Computed values

* YPtBi [F-43m], +2% uniaxial strain along [111], other dimensions held: PET-MAD-S 1.6+D3(BJ) (machine-learned potential) lowest zone-centre optic mode frequency (negative when imaginary) 105.2 cm⁻¹
* wurtzite aluminium antimonide: PBE+D3(BJ) lowest zone-centre optic mode frequency (negative when imaginary) 43.40 cm⁻¹
* Ti3TlC [No. 221]: DFT-PBEsol lowest zone-centre optic mode frequency (negative when imaginary) 143.9 cm⁻¹
* HfWN2 [P-6m2], -0.8% uniaxial strain along [0001]: DFT-PBE lowest zone-centre optic mode frequency (negative when imaginary) 89.55 cm⁻¹
* rock-salt HfC [Fm-3m], -1% uniaxial strain along [001]: DFT-PBE lowest zone-centre optic mode frequency (negative when imaginary) 420.0 cm⁻¹
* ordered Sn0.25Si0.75C [No. 215]: DFT-PBEsol lowest zone-centre optic mode frequency (negative when imaginary) 216.8 cm⁻¹, average electronic part of the relative permittivity 8.027, orientationally averaged refractive index in the long-wavelength limit 2.833, optical birefringence (extraordinary minus ordinary) 0.000
* WSSe, sheet, +1.6% biaxial strain in its plane: DFT-r2SCAN lowest zone-centre optic mode frequency (negative when imaginary) 200.2 cm⁻¹
* KHF2 (potassium hydrogen fluoride) [No. 140], biaxially strained by +2.4% in the (110) plane: DFT (LDA) lowest zone-centre optic mode frequency (negative when imaginary) 104.6 cm⁻¹, average electronic part of the relative permittivity 2.001, orientationally averaged refractive index in the long-wavelength limit 1.415; vs experiment: unstrained KHF2 (I4/mcm): refractive index 1.342 (single crystal, at 589 nm, along c)
* Sc4YBN6 [P3m1]: MACE-MPA-0 (machine-learned potential) lowest zone-centre optic mode frequency (negative when imaginary) -319.9 cm⁻¹
* MnCo [No. 187]: DFT-r2SCAN lowest zone-centre optic mode frequency (negative when imaginary) 214.8 cm⁻¹
* HfCoNiSi2 [Cmme]: PET-OMat-S (machine-learned potential) lowest zone-centre optic mode frequency (negative when imaginary) 86.16 cm⁻¹
* ordered GaP0.75Sb0.25 [No. 160], constrained to the In4P3Sb lattice: GFN1-xTB (tight binding) lowest zone-centre optic mode frequency (negative when imaginary) 41.35 cm⁻¹
* CaMg2Sb2 [No. 164], +2.4% biaxial strain in (10-10), no Poisson relaxation: DFT-PBEsol lowest zone-centre optic mode frequency (negative when imaginary) 73.00 cm⁻¹, average electronic part of the relative permittivity 10.70, orientationally averaged refractive index in the long-wavelength limit 3.271
* 2H-tungsten(IV) sulfide, biaxially strained by +3% in the (0001) plane: GFN1-xTB (tight binding) lowest zone-centre optic mode frequency (negative when imaginary) 22.23 cm⁻¹
* rhombohedral GaLaO3 [No. 167], biaxially strained by +1.2% in the (0001) plane: PET-MAD-S 1.6+D3(BJ) (machine-learned potential) lowest zone-centre optic mode frequency (negative when imaginary) 13.19 cm⁻¹
* ordered Sn0.6Si0.4 [No. 160]: PET-OMat-S (machine-learned potential) lowest zone-centre optic mode frequency (negative when imaginary) 24.49 cm⁻¹